Calculated properties

| Crystal | System | Theory | Remark | Result |
|---|---|---|---|---|
| bare ruthenium(0001) | reaction [CH3O3S]* + Ru(tmm)(CO)3 → [CH3O3S]Ru(tmm)(CO)2* + CO (Ru(tmm)(CO)3 = tricarbonyl(trimethylenemethane)ruthenium) at a full inhibitor layer of methanesulfonic acid (bound by MeSO3H → CH3SO3* + ½ H2; 5.7 per nm²), less one molecule per cell,, 1.57 nm² supercell, gas pressure 10 Pa | transition-state theory on rev-vdW-DF2//r2SCAN+rVV10 | not checked against measurements; with estimated vibrations | log10 of the site-normalized net reaction rate in s⁻¹ at 150 °C, with competing channels neglected -12.4; log10 of the site-normalized net reaction rate in s⁻¹ at 250 °C, with competing channels neglected -10.3; log10 of the site-normalized net reaction rate in s⁻¹ at 350 °C, with competing channels neglected -8.8 |
| amorphous SiO2 surface bearing 4.1 OH per square nanometer | etch step (*O)3SiF + HBr(g) → (*O)2SiBrF + *OH (HBr breaking the Si-O back bond), 1.45 nm² slab cell, reaction at the Si with starting bonds of 1.56 Å to F and 1.61, 1.62 and 1.63 Å to O, of which the 1.63 Å one is cleaved | r2SCAN+rVV10 | this method missed its lab check on barriers; one patch of a glass that a learned potential made; one site of one small amorphous model; the surface is metastable, as it has a lower form | E(TS) − E(adsorbed reactants) 1.28 eV; ETS (relative to separated reactants) 0.74 eV; backward activation energy Ea,b 1.61 eV |
| gaseous OsH2⁻ | quartet, anion of: osmium dihydride | PBE0-D3(BJ)//ωB97X-D3(BJ) | - | doublet–quartet electronic energy gap (ED − EQ) 0.38 eV |
| gas-phase ligand exchange between NbF5 and AlI3 to form NbF4I and AlFI2 | - | PW6B95-D3(BJ)//ωB97X-D3(BJ) | not checked against measurements | ΔHr(T = 298 K) 6.8 kJ mol⁻¹ |